{"formula": "Sr:Hf0.5Zr0.5O2 in the antipolar Pbca phase, 3.12 cation% Sr, with compensating V_O on 1.56% of O sites", "case": "in-plane cell vectors of the polar phase's (001) plane scaled by +1% biaxial strain, own orientation of lowest energy, one special quasi-random Zr16Hf15SrO63 cell", "xc": "r²SCAN+rVV10", "mean Bader net atomic charge on strontium [e]": 1.60, "mean Bader net atomic charge on hafnium [e]": 2.73, "mean Bader net atomic charge on zirconium [e]": 2.69, "mean Bader net atomic charge on oxygen [e]": -1.36}